According to HSE06 with spin–orbit coupling, InP/CdS on AlP0.5Sb0.5(110) has a hole barrier from the first layer into the second of 0.963 eV, a calculated first layer's gap of 1.42 eV and a calculated second layer's gap of 2.10 eV. Experimentally, the interface of InP with CdS has a valence band offset of 0.77 eV (in size, (100) face, crystalline CdS on InP(100), photoemission).
At the r²SCAN+rVV10 level, the Hf<sub>3</sub>AlN(001)/Cu(111) interface shows a work of separation of 3.32 J/m², a shortest distance across of 2.36 Å and a contact potential of -0.926 eV.
At the r²SCAN+rVV10 level, the MgSe(100)/YCrO<sub>3</sub>(001) interface shows a work of separation of 1.06 J/m², a shortest distance across of 2.05 Å and an interface dipole of 0.387 eV.
According to r²SCAN+rVV10, Ir(001) on MgO(001) (rock salt structure) has a spacing of 2.42 Å.
At the r²SCAN+rVV10 level, the Ti(10-10)/Y<sub>3</sub>TaO<sub>7</sub>(110) interface (remark: this method failed a lab check: work of separation) shows a work of separation of 2.64 J/m².
At the HSE06 with spin–orbit coupling level, the GaAs/In<sub>0.4375</sub>Ga<sub>0.5625</sub>As<sub>0.25</sub>P<sub>0.75</sub> heterojunction, strained to GaAs (110) shows an electron barrier from the first layer into the second of 0.0719 eV, a hole barrier from the first layer into the second of 0.284 eV, a calculated first layer's gap of 1.30 eV and a calculated second layer's gap of 1.66 eV.
At the r2SCAN level, CrB-type ScSi (Cmcm) shows a bulk modulus of 107 GPa.
At the r²SCAN+rVV10 with HSE06 band edges level, a HoRh(110)/RbCl(110) Schottky contact, fit 4 (remark: this method failed a lab check: a barrier's change between two metals on one substrate; 4f levels left out) shows an electron barrier of 0.936 eV and a hole barrier of 5.36 eV.